DFT results

When an unsupported (100)-oriented slab of 6 cation layers from the P42/mnm body-centred tetragonal polymorph of AlN (indexed on a 5.3 × 5.3 × 3.1 Å cell, 2×1 cell, with 3 H2O taken up on each face per 33 Å² cell) is calculated with r2SCAN+rVV10 (remark: not checked against measurements), the average bond length d_avg of surface N coordinated to 4 metal atoms is 1.89 Å, the average q_Bader of surface N bound to 4 cations is -2.40 e, the mean metal–ligand bond length of surface NH2 species attached to 1 metal centre is 1.84 Å, the mean net Bader charge of NH2 attached to 1 cation at the surface is -0.79 e, the mean metal–ligand bond length of surface NH3 species attached to 1 metal centre is 2.12 Å and the mean net Bader charge of NH3 attached to 1 cation at the surface is -0.01 e.